triclinic Ni6In2Sn4BiSb (P1) / N12 (remark: doubtful: it includes the strain energy of another functional's geometry) / formation energy: -0.30 eV/atom
monoclinic Zn7S2Se2Te3 (C2/m) / PET-OMat-S (machine-learned potential) / formation energy: -0.32 eV/atom
YRu4Si6 (I-42m) / r2SCAN / formation energy: -0.58 eV/atom
PbGeBr4 (C2) / optB88-vdW (remark: doubtful: it includes the strain energy of another functional's geometry) / formation energy: -1.02 eV/atom
tetragonal CrRuPd6 (P4/mmm) / PET-OMat-S (machine-learned potential) / formation energy: 0.07 eV/atom
tetragonal IrPtNi3Al5 (P4mm) / r2SCAN / formation energy: -0.82 eV/atom
trigonal Al4NP2As (P3m1) / LDA (remark: doubtful: it includes the strain energy of another functional's geometry) / formation energy: -0.63 eV/atom
tetragonal NaHSe (P4/nmm) / rev-vdW-DF2 / formation energy: -0.55 eV/atom; vs experimental value: NaHSe (phase not stated): formation enthalpy -27.8 kcal/mol (298 K)
Hg3Mg3SSe5 (P3m1) / AM05 (remark: doubtful: it includes the strain energy of another functional's geometry) / formation energy: -0.68 eV/atom
In3Ga5P7Sb (Pm) / PBEsol+D3(BJ) (remark: doubtful: it includes the strain energy of another functional's geometry) / formation energy: -0.18 eV/atom
tetragonal HfZr2Cu (P4/mmm) / PET-OMat-S (machine-learned potential) / formation energy: -0.11 eV/atom
monoclinic C8H18N2S4 (C2/m) / HSE06+D3(BJ) (remark: doubtful: it includes the strain energy of another functional's geometry) / formation energy: -0.16 eV/atom
KNiGaF6 (P312) / PBEsol / formation energy: -2.39 eV/atom
cubic NbMnIrAl (F-43m) / OFR2 / formation energy: -0.58 eV/atom
orthorhombic Sr4Ni3Sb (Pmm2) / PBEsol / formation energy: -0.23 eV/atom
orthorhombic ordered Al0.5Ga0.5B2 (Immm) / PBEsol / formation energy: 0.14 eV/atom
trigonal YCuTe2 (P-3m1) / PBEsol / formation energy: -0.84 eV/atom
tetragonal PdPt2Al (P4/mmm) / WC (remark: doubtful: it includes the strain energy of another functional's geometry) / formation energy: -0.69 eV/atom
hexagonal TmNiGe (P63/mmc) / SevenNet-l3i5 (machine-learned potential) / formation energy: -0.79 eV/atom
NbWMoCo5 (Amm2) / r2SCAN (remark: doubtful) / formation energy: 0.14 eV/atom
tetragonal TiTa2Mo (P4/mmm) / HSE06 (remark: doubtful: it includes the strain energy of another functional's geometry) / formation energy: -0.06 eV/atom
SiS2 (P63/mmc) / rev-vdW-DF2 / formation energy: -0.24 eV/atom; vs experimental value: SiS2 (Ibam): formation enthalpy -250.6 kJ/mol (298 K)
tetragonal SrPbHfNbO6 (P4/nmm) / MACE-MPA-0 (machine-learned potential) / formation energy: -2.79 eV/atom
monoclinic ordered Zn0.5Hg0.5Se (P21/m) / LDA / formation energy: -0.33 eV/atom
orthorhombic Li2AgP (Cmcm) / PBEsol / formation energy: -0.46 eV/atom
SrCo3 (R-3m) / r2SCAN / formation energy: 0.11 eV/atom
rhombohedral RbAgF6 (R-3) / PET-MAD-S 1.6+D3(BJ) (machine-learned potential) / formation energy: -1.49 eV/atom
tetragonal PdAgSn4 (P4/mmm) / WC / formation energy: -0.21 eV/atom
monoclinic In2SnCl4 (C2/m) / PBEsol / formation energy: -0.86 eV/atom
cubic LiS (Fm-3m) / BEEF-vdW / formation energy: -0.61 eV/atom
tetragonal U2NBiS2 (P-4m2) / r2SCAN / formation energy: -0.91 eV/atom
monoclinic Nb4Ni3Rh5 (Pm) / SevenNet-0 (machine-learned potential) / formation energy: -0.27 eV/atom